HgSb2Se2Cl2 (space group C2/m) by r2SCAN+rVV10 -> E above hull 50 meV/atom, cohesion energy 2.57 eV per atom, ρ 5.73 g/cc, ΔE_f with SOC -0.504 eV per atom
CuBrCl4 (space group C2/c) by r2SCAN+rVV10 -> E above hull 71 meV/atom, cohesion energy 2.22 eV per atom, ρ 2.83 g/cc
Rb3TcCl7 (space group Cm) by r2SCAN+rVV10 -> E above hull 90 meV/atom, cohesion energy 3.42 eV per atom, ρ 2.98 g/cc
RbKVCl6 (space group C2) by r2SCAN+SOC -> μ_orb of V (spins ∥ b) -0.007 Bohr magnetons, local orbital moment on V with [1 0 0.35] as the spin quantisation axis -0.032 Bohr magnetons